| Crystal | Space group | Case | Method | Remark | Height of Cl above the film's highest atom [Å] | Shortest distance from adsorbed Cl to Nb [Å] |
|---|---|---|---|---|---|---|
| tetragonal NbAs | #109 | freestanding 1.13-nm-thick (112)-oriented thin film, non-symmetric slab, 10 layers of atoms, niobium-terminated upper face decorated with ordered chlorine adatoms at an areal density of 3.2 nm⁻² | r²SCAN | magnetic here, unlike the bulk, perhaps spuriously | 1.88 | 2.56 |